Calculated properties

UPt (space group Cmcm, No. 63) | DFT (LDA) (remark: doubtful: a label or description may not fit the structure that was computed) | magnetic moment 0.2 μB per atom [experiment: saturation moment per atom = 0.113 μB (CrB type)]
W3MoSi8 (space group Cmmm, No. 65) | MACE-MPA-0 (machine-learned potential) | E_f -0.4 eV/atom
K5CuSb2 (space group R-3m) | DFT-HSE06 | electron effective mass 0.19 m0
LiCa5Cd5Sn (space group Imm2, No. 44) | GAM | near-Fermi-level density of states (DOS, window half-width ≈ 0.4 eV) 0.579 states/eV per atom